Computed values

crystal, symmetry, theory, 450 nm reflectance [%], 550 nm reflectance [%], 633 nm reflectance [%], 650 nm reflectance [%]
MgPd4Sb2, "P4/mmm, #123", r2SCAN meta-GGA, 30, 26, 55, 61
B1 americium(III) nitride, -, r2SCAN meta-GGA, 28, 20, 20, 21
Pd8BiTe2, C2/m, r2SCAN meta-GGA, 51, 57, 58, 59
CrMn2Co, "Fm-3m, #225", r2SCAN meta-GGA, 56, 55, 55, 54